formula & symmetry & system & theory & remark & substitution energy [eV] \\
\hline
rhombohedral ThCdNAs & #166 & C_{N}, 1-in-8 replacement & r2SCAN+D4 & - & 3.94 \\
LT-TiPtGe & - & Gd_{Ti}, 1-in-8 replacement & r2SCAN & - & 0.76 \\
Th2S3-type titanium sesquioxide & #62 & Pb_{Ti} (site 2 of 2), 1-in-16 replacement & TM & doubtful: it includes the strain energy of another functional's geometry & 7.49 \\
monoclinic Ga2AlB2P5 & #8 & Cd_{Ga} (site 2 of 2), 1-in-10 replacement & N12 & doubtful: it includes the strain energy of another functional's geometry & 1.70 \\
Mo & Im-3m & Pd substituting for Mo, 1 in 32 & PBEsol & doubtful & 0.78 \\
rhombohedral Y2PdSe & #166 & Te_{Se}, 1-in-7 replacement & PBEsol & - & 0.81 \\
Nb3Co & Pm-3n & Ir substituting for Co, 1 in 8 & r2SCAN+rVV10 & - & -1.83 \\
tetragonal dititanium carbide & #141 & Na_{Ti}, 1-in-16 replacement & SevenNet-0 (machine-learned potential) & - & 3.36 \\
tetragonal HfNbO4 & #113 & P_{O} (next to 2 Hf and 1 Nb), 1-in-16 replacement & SevenNet-l3i5 (machine-learned potential) & - & 5.65 \\
monoclinic Hf3Pd4Ge2Si2 & #12 & Zr_{Hf} (13-fold site), 1-in-9 replacement & r2SCAN & - & -0.29 \\
cubic aluminium antimonide & #205 & Cd_{Al}, 1-in-16 replacement & LDA & - & 0.40 \\
AlB3P4 & R3m & N substituting for P (site 3 of 4), 1 in 16 & mBEEF & doubtful: it includes the strain energy of another functional's geometry & -2.52 \\
4H-SiC & P63mc & Zn substituting for Si (site 2 of 2), 1 in 16 & HSE06 & doubtful: it includes the strain energy of another functional's geometry & 5.08 \\
tetragonal Ca8BiSb5 & #82 & In_{Sb} (site 1 of 2), 1-in-10 replacement & PBEsol & - & 1.03 \\
tetragonal HfTi2VN4 & #99 & Zr_{Ti} (site 1 of 2), 1-in-8 replacement & MACE-MPA-0 (machine-learned potential) & - & 0.44 \\
tetragonal Ca2MgPt4Al3 & #115 & Cd_{Mg}, 1-in-4 replacement & AM05 & doubtful: it includes the strain energy of another functional's geometry & 0.68 \\
tetragonal BaMgAu2Ga & #119 & Cd_{Au}, 1-in-10 replacement & rMS-RPBEl & doubtful: it includes the strain energy of another functional's geometry & 0.99 \\
triclinic Sn3PtSSe7 & #1 & Te_{Se} (site 7 of 7), 1-in-14 replacement & SG4 & doubtful: it includes the strain energy of another functional's geometry & 0.61 \\
TaMoS3Te & P2/m & Sb substituting for Mo, 1 in 4 & vdW-DF & doubtful: it includes the strain energy of another functional's geometry & 3.47 \\
monoclinic SnGe5Te6 & #6 & C_{Ge} (site 3 of 3), 1-in-10 replacement & r2SCAN & - & 4.14 \\
cubic MgZr3O & #221 & B_{O}, 1-in-8 replacement & SOGGA & - & 4.24 \\
InSbSnS & R3m & Mg substituting for In, 1 in 8 & WC & doubtful: it includes the strain energy of another functional's geometry & -0.30 \\
orthorhombic TiTaNb6 & #38 & Zr_{Nb} (site 2 of 4), 1-in-24 replacement & PBEsol & - & 0.35 \\
tetragonal TiNbSi2As2 & #99 & vanadium on the Ti site, 1-in-4 replacement & vdW-DF2 & doubtful: it includes the strain energy of another functional's geometry & 0.85 \\
monoclinic Ga2Al2NP3 & #6 & Sn_{Al} (site 1 of 4), 1-in-8 replacement & PET-OMAD-S+D3(BJ) (machine-learned potential) & - & 1.08 \\
M-type LuTaO4 & C2/c & Y substituting for Lu, 1 in 4 & PBEsol & - & -0.27 \\
triclinic Na4CoO4 & #2 & Cl_{O} (site 4 of 4), 1-in-16 replacement & r2SCAN & not the ground state & 0.25 \\
Sr2Zn4Ga3Ge & C222 & Al substituting for Ga (4-fold site), 1 in 9 & PET-OMat-S (machine-learned potential) & - & 0.20 \\
Sc4SbS3 & P63/mmc & Pb substituting for Sb, 1 in 6 & OFR2 & doubtful: it includes the strain energy of another functional's geometry & 1.29 \\
cubic trithorium tetraphosphide & #220 & Se_{P}, 1-in-16 replacement & r2SCAN & - & -0.56 \\
ilmenite-type MgGeO3 & R-3 & Ru substituting for Ge, 1 in 8 & rSCAN & doubtful: it includes the strain energy of another functional's geometry & 2.92 \\
tetragonal YFeIrSi2 & #119 & Co_{Fe}, 1-in-5 replacement & r2SCAN & - & -0.65 \\